Q: What does DFT (r2SCAN) give for ordered In0.5Ga0.5P (space group P3m1) (-2.25% biaxial strain in the (10-10) plane)?
A: The harmonic mean of the directional hole effective masses is 0.224 m_e.

Task: estimate the DFT (LDA) result for SbBN2 (space group P-3m1).
Answer: harmonic mean of the directional hole effective masses 0.548 m_e

Q: What does revPBE give for ZrSiC2 (space group P63mc) (-3% biaxial strain in the (0001) plane, other dimensions held)?
A: The harmonic mean of the directional hole effective masses is 0.558 m_e.

Q: What does rev-vdW-DF2 give for SnMnCl6 (space group R3) (+1% biaxial strain in the (0001) plane) (remark: doubtful)?
A: The harmonic mean of the directional hole effective masses is 5.138 m_e.

Q: What does DFT-PBEsol give for Pb3HfSn2O9 (space group Cmmm) (remark: doubtful)?
A: The harmonic mean of the directional hole effective masses is 0.566 m_e.

Q: What does mBJ give for Sn2ZrTiO6 (space group Pmm2)?
A: The harmonic mean of the directional hole effective masses is 0.652 m_e.

Task: estimate the MS2 result for PbSiCTe (space group R3m) (remark: doubtful).
Answer: harmonic mean of the directional hole effective masses 0.422 m_e

Q: What does DFT (LDA) give for a free-standing 2D crystal of PbO (+0.5% biaxial strain in its plane)?
A: The harmonic mean of the directional hole effective masses is 1.458 m_e.

Q: What does DFT (r2SCAN) give for ordered Mg3P0.5As1.5 (space group R-3m)?
A: The harmonic mean of the directional hole effective masses is 0.556 m_e.

Q: What does DFT-PBEsol give for novgorodovaite (CaCH2O3Cl) (-1% biaxial strain in the (001) plane) (remark: doubtful)?
A: The harmonic mean of the directional hole effective masses is 2.658 m_e.

Q: What does DFT-PBEsol give for TiO2 (space group P3221) (+1.5% biaxial strain in the (0001) plane, other dimensions held) (remark: doubtful)?
A: The harmonic mean of the directional hole effective masses is 1.712 m_e.
As measured, unstrained TiO2 (anatase, I41/amd) has a hole mass of 0.8 m_e.

Task: estimate the DFT-PBEsol result for Bi2Ba2O2Se3 (space group C2/m) (-0.75% uniaxial strain along [010]) (remark: doubtful).
Answer: harmonic mean of the directional hole effective masses 0.564 m_e

Q: What does DFT-PBEsol give for AlY3O6 (space group Cm) (remark: doubtful)?
A: The harmonic mean of the directional hole effective masses is 1.343 m_e.

Task: estimate the r2SCAN+rVV10 result for LiTlI2 (space group P4/mmm).
Answer: harmonic mean of the directional hole effective masses 0.493 m_e

Task: estimate the vdW-DF result for GaBN2 (space group P-62m).
Answer: harmonic mean of the directional hole effective masses 1.204 m_e

Task: estimate the DFT (r2SCAN) result for InScO3 (space group R-3c).
Answer: harmonic mean of the directional hole effective masses 0.829 m_e

Q: What does DFT-PBEsol give for AlGaCu2O4 (space group P-3m1) (+1% uniaxial strain along [0001]) (remark: doubtful)?
A: The harmonic mean of the directional hole effective masses is 3.464 m_e.

Task: estimate the DFT-PBE result for Ta2O5 (space group Cmmm) (-3% uniaxial strain along [100]) (remark: doubtful).
Answer: harmonic mean of the directional hole effective masses 2.337 m_e

Q: What does PBE+D3(BJ) give for Al3PAsSb (space group Cm) (remark: doubtful)?
A: The harmonic mean of the directional hole effective masses is 0.411 m_e.

Task: estimate the DFT-PBE result for Zn3Mg2S4Se (space group R3m) (+1.5% uniaxial strain along [11-20]).
Answer: harmonic mean of the directional hole effective masses 0.625 m_e, strain energy per atom 0.986 meV atom⁻¹ and uniaxial stress (tension positive) 1.009 GPa

Q: What does DFT (r2SCAN) give for AlGaInAs3 (space group Imm2)?
A: The harmonic mean of the directional hole effective masses is 0.147 m_e.

Task: estimate the DFT (r2SCAN) result for BrF3 (space group Cmc21) (+3% uniaxial strain along [001]).
Answer: harmonic mean of the directional hole effective masses 1.872 m_e

Task: estimate the DFT-PBE result for Ta2Na2O3S3 (space group R3).
Answer: harmonic mean of the directional hole effective masses 0.776 m_e

Task: estimate the DFT-PBEsol result for Sc2FeLaO6 (space group I-42m) (remark: not the ground state).
Answer: harmonic mean of the directional hole effective masses 0.914 m_e and maximum site-projected spin moment 3.901 Bohr magnetons